Computed values

(0 1 0)-oriented AlO4Ta surface (C2/m), AlO4Ta termination above AlO4Ta; r2SCAN; filled surface-state level above Ev 0.54 eV; energy of the lowest unoccupied surface state below the CBM 0.23 eV; mean tensile surface stress (τ11 + τ22)/2 1.4 N/m
(0 0 1)-oriented BNaO3Sr surface (P2_1/c), Na termination above O; r2SCAN; filled surface-state level above Ev 0.14 eV; mean tensile surface stress (τ11 + τ22)/2 0.3 N/m
(2 1 0)-oriented BiIrSe surface (P2_13), a half-occupied layer of Ir termination above Bi2Se2; r2SCAN; filled surface-state level above Ev 0.17 eV; energy of the lowest unoccupied surface state below the CBM 0.20 eV; mean tensile surface stress (τ11 + τ22)/2 0.3 N/m
(0 1 0)-oriented Ga2S5Sr2 surface (Pbca), S termination above S and 2 Sr; r2SCAN; filled surface-state level above Ev 0.73 eV; energy of the lowest unoccupied surface state below the CBM 0.17 eV; mean tensile surface stress (τ11 + τ22)/2 -0.3 N/m
(1 1 1)-oriented spinel GeMg2O4 surface, a half-occupied layer of Mg termination above 4 O; r2SCAN; filled surface-state level above Ev 0.23 eV; energy of the lowest unoccupied surface state below the CBM 0.69 eV; mean tensile surface stress (τ11 + τ22)/2 -4.1 N/m
(1 0 0)-oriented Ba2Bi2Mg surface (Cmc2_1), Ba2Bi2Mg termination above Ba2Bi2Mg; r2SCAN+rVV10; filled surface-state level above Ev 0.10 eV; mean tensile surface stress (τ11 + τ22)/2 0.1 N/m
(1 0 0)-oriented CaO2 surface (Pna2_1), O termination above Ca; r2SCAN; filled surface-state level above Ev 0.71 eV; energy of the lowest unoccupied surface state below the CBM 0.43 eV; mean tensile surface stress (τ11 + τ22)/2 0.3 N/m
Bi2Mg4O9 (P-3c1), (10-10) surface, ending in O over Mg2O, O, O and Bi2O; r2SCAN; filled surface-state level above Ev 0.27 eV; mean tensile surface stress (τ11 + τ22)/2 -0.6 N/m